DFT results

Formula & Case & Functional & Remark & Result \\
\hline
polar orthorhombic (Pca21) Hf0.5Zr0.5O2 with Zn on 3.12% of the cation sites and W on 3.12% of the cation sites & stress-free, one quasi-random Hf15Zr15ZnWO64 cell & r2SCAN+rVV10 & - & mean Born effective charge of Zn 2.64 e; mean Born effective charge of Hf 5.27 e; mean Born effective charge of Zr 5.33 e; mean Born effective charge of W 6.74 e; mean Born effective charge of O -2.63 e \\
CH₃F(ads) → CH₃(ads) + F(ads) on clean Si-terminated ZrSi₂(021), axes c < a < b & - & r2SCAN+rVV10//rev-vdW-DF2 & the same calculation in rev-vdW-DF2 missed its lab check; a structure isn't fully relaxed & activation barrier from the adsorbed reactant 0.82 eV; energy of the transition state relative to the gas-phase reactant 0.45 eV \\
SiH₄* + Cl* → SiH₃* + HCl* on Si-terminated Mo₃Si(110) with a Cl precoverage of 8.9 per nm² & lateral cell area: 1.35 nm² & harmonic transition-state theory on RPBE//rev-vdW-DF2 & the layer rearranges into a higher form than its reference, and a lower one may exist & log10 of the forward rate constant in s⁻¹ (200 °C, per site at unit coverages) -21.2; log10 of the forward rate constant in s⁻¹ (300 °C, per site at unit coverages) -15.8; log10 of the forward rate constant in s⁻¹ (400 °C, per site at unit coverages) -11.9; log10 of the backward rate constant in s⁻¹ (300 °C, per site at unit coverages) -9.7 \\
adsorbed H₂ reacting with adsorbed Br to give adsorbed HBr plus adsorbed H on the tetragonal MoSi₂(110) surface terminated by both Mo and Si & - & optB88-vdW//rev-vdW-DF2 & not checked against measurements & reaction energy (each species adsorbed separately) 1.40 eV \\